Task: estimate the PBEsol+DMFT at 600 K with J = 0.4 eV and a fixed double counting result for YFe3Al9 (C2/m) (j: 0.4, double counting: fixed, bands: pbesol, kelvin: 600).
Answer: DMFT magnetic-ion character of the band-edge states (lesser of the two edge values, 0 if there is no gap or a broad band defines it) 0.00 %